HSE run on polar orthorhombic (Pca21) HfO2 with Sc on 6.25% of the cation sites and Nb on 6.25% of the cation sites, stress-free, one quasi-random Hf28Sc2Nb2O64 cell finished: direction-averaged clamped-strain static permittivity = 21.9, static dielectric constant along the long a axis at fixed strain = 19.2, constant-strain static dielectric constant, b-axis component = 23.9, polar-axis (c) static dielectric constant, strain-clamped = 22.7
r²SCAN run on Ir in #225, Ir self-interstitial (Ir(i)), Ir-Ir dumbbell on the Ir site, approximately along ⟨100⟩ (remark: not checked against measurements) finished: formation energy = 8.71 eV
HSE06 on r2SCAN geometries run on amorphous indium-zinc oxide (1:1 In:Zn), O atom (bonded to 2 In and 2 Zn at 1.95 to 2.28 Å), defect-free, melt-quenched sample 4 (remark: such values missed their lab check; a learned potential made the glass; the sign means little, as η is near 1) finished: ¹⁷O NMR quadrupolar coupling parameter C_Q = 1.90 MHz
r²SCAN run on a-InGaZnO4 (cooling rate 3 K/ps), Ga atom (bonded to 4 O at 1.82 to 1.90 Å), defect-free, melt-quenched sample 2 (remark: such values missed their lab check; a learned potential made the glass; the sign means little, as η is near 1) finished: nuclear quadrupole coupling constant C_Q of ⁷¹Ga = -17.2 MHz, quadrupole asymmetry parameter η = 0.99